Calculated properties

LaIr3Zn2 (P6/mmm), neutral B interstitial, 36-atom cell by N12 → density of states within about 0.4 eV of the Fermi level 0.720 states/eV per atom
Sr-Mg-Zn compound Sr2MgZn (R3m), Cu_{Mg}, 1/7 substitution by HSE06 → density of states within about 0.4 eV of the Fermi level 0.782 states/eV per atom
hafnium platinum silicide (HfPt2Si2) (I4/mmm) by TPSS → density of states within about 0.4 eV of the Fermi level 0.519 states/eV per atom
Ni3Au3Te8 (R-3m), As substituting for Au (4-fold site), 1 in 6 by BLYP → density of states within about 0.4 eV of the Fermi level 0.633 states/eV per atom
Zr-Au-Zn-Hg compound Zr4Au2ZnHg (Cmmm) by PBEsol → density of states within about 0.4 eV of the Fermi level 0.940 states/eV per atom, energy of mixing from Zr2AuZn and Zr2AuHg in the I4/mmm structure 6.766 meV/atom
barium titanium iron oxide (Ba2TiFeO6) (Fm-3m), Zr_{Ti}, 1/4 substitution by GAM → density of states within about 0.4 eV of the Fermi level 0.242 states/eV per atom, spin polarisation near the Fermi level 48.15 %, net spin moment of the cell 16 μB, largest spin moment on one atom 3.683 μB
scandium aluminum oxide (Sc3AlO) (Pm-3m), Zn_{Al}, 1/8 substitution by HISS → density of states within about 0.4 eV of the Fermi level 0.546 states/eV per atom
LaSc2Rh9 (C2/m), Co substituting for Rh (12-fold site), 1 in 27 by PBEsol → density of states within about 0.4 eV of the Fermi level 1.024 states/eV per atom, spin polarisation near the Fermi level -5.70 %, net spin moment of the cell 1.677 μB, largest spin moment on one atom 1.321 μB
Ir2Ni (Pnma), neutral Ni vacancy, 24-atom cell by rev-vdW-DF2 → density of states within about 0.4 eV of the Fermi level 1.342 states/eV per atom
HfNi4Al3 (R-3m) by optB88-vdW → density of states within about 0.4 eV of the Fermi level 0.520 states/eV per atom
V-Co compound VCo3 (Pm-3m), Mo_{V}, 1/8 substitution by r2SCAN+SOC → density of states within about 0.4 eV of the Fermi level 0.794 states/eV per atom
L12 AuCu3 (Pm-3m), In_{Cu}, dopant: In, 16.7% by HSE06 → density of states within about 0.4 eV of the Fermi level 0.218 states/eV per atom